First-principles data

We ran DFT-PBE on cubic ordered Sn0.375Si0.625 in P-43m and found that its hole effective mass mh* harmonically averaged over directions is 0.131 m_e, its arithmetic mean of the Voigt and Reuss shear moduli is 41.55 GPa, its Hill Young's modulus EH is 102.0 GPa, its single-crystal elastic constant C11 is 103.1 GPa and its single-crystal elastic constant C12 is 41.78 GPa. When monoclinic ScCu3In2O6 in C2/m (+1.5% axial strain in the [010] direction) is calculated with DFT-r2SCAN (remark: doubtful), the hole effective mass mh* harmonically averaged over directions is 3.236 m_e. When rhombohedral ordered Ga0.6Al0.4As in R3m is calculated with DFT-r2SCAN, the hole effective mass mh* harmonically averaged over directions is 0.176 m_e. When tetragonal ordered BaZr0.5Ti0.5O3 in P4/mmm (under biaxial strain of +2% in the (100) plane) is calculated with DFT (LDA) (remark: doubtful), the hole effective mass mh* harmonically averaged over directions is 1.245 m_e. When rhombohedral Ge5Si9 in R3m (-0.75% axial strain in the [0001] direction) is calculated with GFN1-xTB (tight binding), the hole effective mass mh* harmonically averaged over directions is 0.219 m_e, the total energy per atom referenced to zero strain is 0.522 meV per atom and the uniaxial normal stress (compression negative) is -0.981 GPa. We ran PBE+D3(BJ) on rhombohedral ordered AlP0.25As0.5Sb0.25 in R3m and found that its hole effective mass mh* harmonically averaged over directions is 0.267 m_e. We ran WC on tetragonal BaSr2PAs in P4mm and found that its hole effective mass mh* harmonically averaged over directions is 2.855 m_e. We ran PBEsol+D3 on matlockite-type BaFCl in P4/nmm and found that its hole effective mass mh* harmonically averaged over directions is 1.415 m_e. When tetragonal ordered Ge2.5Si0.5N4 in I-4 is calculated with DFT-PBE (remark: doubtful), the hole effective mass mh* harmonically averaged over directions is 1.454 m_e. When GeLaYO4 in I4mm is calculated with DFT-PBE (remark: doubtful), the hole effective mass mh* harmonically averaged over directions is 1.838 m_e. When hexagonal GaBNAs in P-6m2 is calculated with DFT-PBEsol, the hole effective mass mh* harmonically averaged over directions is 0.216 m_e. When Zn3WN4 in P21 is calculated with DFT-PBEsol, the hole effective mass mh* harmonically averaged over directions is 0.957 m_e and the energy relative to the ordered Pmn21 structure is 163.2 meV per atom. When ScPb2SbO6 in Imm2 (-0.8% biaxial strain in the (100) plane) is calculated with DFT (LDA), the hole effective mass mh* harmonically averaged over directions is 0.634 m_e, the total energy per atom referenced to zero strain is 1.317 meV per atom and the average in-plane normal stress (+ tensile, − compressive) is -2.026 GPa. We ran DFT-PBEsol on tetragonal Cs2PbSnCl6 in P4/mmm (applied [110]–[001] shear of +5.4%) and found that its hole effective mass mh* harmonically averaged over directions is 0.116 m_e, its total energy per atom referenced to zero strain is 1.584 meV per atom and its shear stress component is 0.272 GPa. We ran DFT (LDA) on hexagonal SnZnS2 in P-6m2 and found that its hole effective mass mh* harmonically averaged over directions is 1.230 m_e. We ran DFT (LDA) on zinc-blende AlAs in F-43m (+3% shear strain between [001] and [110]) and found that its hole effective mass mh* harmonically averaged over directions is 0.241 m_e, its total energy per atom referenced to zero strain is 3.380 meV per atom and its shear stress component is 1.607 GPa. When monoclinic ordered Ge0.5Si0.5O2 in P2_1/c (-1% axial strain in the [001] direction) is calculated with GLLB-SC, the hole effective mass mh* harmonically averaged over directions is 1.456 m_e. We ran GLLB-SC on 3C-SiC in F-43m (+1.5% biaxial strain in the (111) plane) and found that its hole effective mass mh* harmonically averaged over directions is 0.571 m_e. Experimentally, unstrained SiC (3C, F-43m) has a hole mass of 0.45 m_e. We ran DFT-PBEsol on orthorhombic Rb2Ni3S4 in Fmmm (-0.75% axial strain in the [010] direction) (remark: doubtful) and found that its hole effective mass mh* harmonically averaged over directions is 1.998 m_e. When monoclinic SnWS5 in C2 (applied [010]–[100] shear of +1.5%) is calculated with DFT-PBEsol (remark: doubtful: the cells may differ in a second way, such as a distortion that only some of them made, so their differences needn't come from the stated change), the hole effective mass mh* harmonically averaged over directions is 0.894 m_e, the total energy per atom referenced to zero strain is -0.666 meV per atom and the shear stress component is -0.080 GPa. When monoclinic ordered Mg0.5Zn0.5SnO3 in Pm (+0.5% axial strain in the [010] direction) is calculated with vdW-DF (remark: doubtful), the hole effective mass mh* harmonically averaged over directions is 0.931 m_e. When rhombohedral lithium aluminum diselenide (LiAlSe2) in R-3m is calculated with mBJ, the hole effective mass mh* harmonically averaged over directions is 0.547 m_e. When tetragonal lanthanum oxide chloride (LaOCl) in P4/nmm is calculated with revPBE (remark: doubtful), the hole effective mass mh* harmonically averaged over directions is 1.081 m_e. We ran PBEsol+U on orthorhombic ordered Ba0.5Ca0.5HfO3 in Amm2 (remark: doubtful) and found that its hole effective mass mh* harmonically averaged over directions is 1.730 m_e.